Simulation summary

According to r2SCAN meta-GGA, Sc5SiS4 (I4/m) has a width of the spectral range with hyperbolic behavior of 0.00 eV, a metric chroma (C*) of 7, a CIE L* of 62.8, a color coordinate a* of -6, a yellowness (b*) of -3 and a smallest principal value of ħω_p of 4.54 eV.

According to r2SCAN meta-GGA, cubic antiperovskite La3AlN has a width of the spectral range with hyperbolic behavior of 0.00 eV, a metric chroma (C*) of 7, a CIE L* of 78, a color coordinate a* of 7, a yellowness (b*) of 2 and a smallest principal value of ħω_p of 3.29 eV.

According to r2SCAN meta-GGA, Zr5C4 (P-1) has a width of the spectral range with hyperbolic behavior of 0.00 eV, a metric chroma (C*) of 2, a CIE L* of 72, a color coordinate a* of -1, a yellowness (b*) of 1.8 and a smallest principal value of ħω_p of 2.63 eV.

At the r2SCAN+rVV10 level, Sc4O (Cmce) shows a width of the spectral range with hyperbolic behavior of 0.00 eV, a metric chroma (C*) of 7, a CIE L* of 74, a color coordinate a* of -1, a yellowness (b*) of 7 and a smallest principal value of ħω_p of 1.77 eV.

At the r2SCAN meta-GGA level, Y3Zr2N4 (P-3m1) shows a width of the spectral range with hyperbolic behavior of 0.00 eV, a metric chroma (C*) of 29, a CIE L* of 78, a color coordinate a* of -9, a yellowness (b*) of 28 and a smallest principal value of ħω_p of 1.77 eV.

According to r2SCAN meta-GGA, Zr4InC3 (P6_3/mmc, No. 194) has a width of the spectral range with hyperbolic behavior of 0.00 eV, a metric chroma (C*) of 5, a CIE L* of 75, a color coordinate a* of 0.00, a yellowness (b*) of 5 and a smallest principal value of ħω_p of 1.64 eV.

According to r2SCAN meta-GGA, Nb2Se (C2/m, No. 12) has a width of the spectral range with hyperbolic behavior of 0.00 eV, a metric chroma (C*) of 3, a CIE L* of 77.4, a color coordinate a* of 0.00, a yellowness (b*) of 3 and a smallest principal value of ħω_p of 2.14 eV.

At the r2SCAN meta-GGA level, Ca3Ag2Ge (P-3m1, No. 164) shows a width of the spectral range with hyperbolic behavior of 0.00 eV, a metric chroma (C*) of 6, a CIE L* of 77.6, a color coordinate a* of 2, a yellowness (b*) of 6 and a smallest principal value of ħω_p of 3.15 eV.

At the r2SCAN meta-GGA level, Nb3C (Pmmn, No. 59) shows a width of the spectral range with hyperbolic behavior of 0.00 eV, a metric chroma (C*) of 3, a CIE L* of 80, a color coordinate a* of -1, a yellowness (b*) of 2 and a smallest principal value of ħω_p of 3.66 eV.

According to r2SCAN meta-GGA, Zr6NiGa2 (P-62m) has a width of the spectral range with hyperbolic behavior of 0.00 eV, a metric chroma (C*) of 2, a CIE L* of 79, a color coordinate a* of 0.00, a yellowness (b*) of 2 and a smallest principal value of ħω_p of 2.38 eV.

According to r2SCAN+rVV10, Sc2BiTe (Pbcm, No. 57) has a width of the spectral range with hyperbolic behavior of 0.00 eV, a metric chroma (C*) of 4, a CIE L* of 69, a color coordinate a* of -3, a yellowness (b*) of 3 and a smallest principal value of ħω_p of 2.61 eV.

According to r2SCAN+rVV10, Ti2Ge (P6_3/mmc, No. 194) has a width of the spectral range with hyperbolic behavior of 0.00 eV, a metric chroma (C*) of 4, a CIE L* of 77, a color coordinate a* of -2, a yellowness (b*) of 3 and a solar absorption efficiency of a flat surface of 43 %.